According to r2SCAN+U, FeCrRh2O6 in No. 146 has a volume of 10.3 Å³ per atom.